Simulation summary

Q: What does r2SCAN give for a (101) slab of Zr-Fe-Ni compound Zr2Fe3Ni (No. 1)?
A: The specific surface energy is 2.32 J/m².

Q: What does HSE06 give for Ag4SnGe3P4H12I8Br4 (P1)?
A: The mean atomic volume is 28.5 Å3/atom.

Task: estimate the HSE06 result for BaSi3O7 (P21/c).
Answer: magnetization M 0.00 μB/atom

Task: estimate the r2SCAN result for Ti2MoB4C (No. 160) (spin-paired calculation).
Answer: mean atomic volume 8.9 Å3/atom